At the B3LYP-D4/C-PCM with no outer waters level, the [In(C6H15NO3)(H2O)3]3+ cation in aqueous media (capped octahedral, singlet, ligand bound by 3 alcohol OH and 1 amine N, protonated at coordinated alcohol O ×3; ligand, in any protonation state: triethanolamine) shows a bond length from In to the ligand's alcohol OH of 2.274 Å, an indium–amine nitrogen bond length of 2.354 angstrom, a shortest In–OH2 bond length of 2.253 angstrom and a greatest indium–oxygen bond length to an aqua ligand of 2.259 angstrom.